Computed values

At the r2SCAN for the defects, against the other code's G0W0 band edges level, KMg4Al9Si9O36 (space group P1) shows a p-type doping limit above the G0W0 VBM of 3.69 eV and a depth of the n-type pinning level below the G₀W₀ quasiparticle CBM of 2.03 eV. According to r2SCAN for the defects, against the other code's G0W0 band edges, Ba5Ta4O15 (space group P-3m1) has a p-type doping limit above the G0W0 VBM of 1.63 eV and a depth of the n-type pinning level below the G₀W₀ quasiparticle CBM of 0.15 eV. At the r2SCAN+rVV10 for the defects, against the other code's G0W0 band edges level, CrVO4-type indium phosphate (space group Cmcm) shows a p-type doping limit above the G0W0 VBM of 1.59 eV and a depth of the n-type pinning level below the G₀W₀ quasiparticle CBM of -0.30 eV. According to r2SCAN for the defects, against the other code's G0W0 band edges, beta-lithium gallate has a p-type doping limit above the G0W0 VBM of 2.21 eV and a depth of the n-type pinning level below the G₀W₀ quasiparticle CBM of -0.16 eV. According to r2SCAN+rVV10 for the defects, against the other code's G0W0 band edges, chalcopyrite magnesium silicon arsenide has a p-type doping limit above the G0W0 VBM of 0.52 eV and a depth of the n-type pinning level below the G₀W₀ quasiparticle CBM of -0.13 eV. At the r2SCAN+rVV10 for the defects, against the other code's G0W0 band edges level, ZnAl$_2$GeN$_4$ (space group I$\bar{4}$2m) shows a p-type doping limit above the G0W0 VBM of 2.58 eV and a depth of the n-type pinning level below the G₀W₀ quasiparticle CBM of 1.08 eV. At the r2SCAN for the defects, against the other code's G0W0 band edges level, InVO$_4$ (indium vanadate) (space group Cmcm) shows a p-type doping limit above the G0W0 VBM of 1.83 eV and a depth of the n-type pinning level below the G₀W₀ quasiparticle CBM of 0.39 eV. At the r2SCAN for the defects, against the other code's G0W0 band edges level, In$_2$TiO$_5$ (indium titanate) (space group Pnma) shows a p-type doping limit above the G0W0 VBM of 1.90 eV and a depth of the n-type pinning level below the G₀W₀ quasiparticle CBM of -0.80 eV. At the r2SCAN for the defects, against the other code's G0W0 band edges level, K2Cd2O3 (space group P21/c) shows a p-type doping limit above the G0W0 VBM of 1.15 eV and a depth of the n-type pinning level below the G₀W₀ quasiparticle CBM of -1.06 eV. At the r2SCAN for the defects, against the other code's G0W0 band edges level, Al$_2$SeO$_6$ (space group Pnnm) shows a p-type doping limit above the G0W0 VBM of 1.53 eV. According to r2SCAN for the defects, against the other code's G0W0 band edges, Ag$_2$AlBO$_4$ (space group I$\bar{4}$) has a p-type doping limit above the G0W0 VBM of 0.30 eV and a depth of the n-type pinning level below the G₀W₀ quasiparticle CBM of 0.74 eV.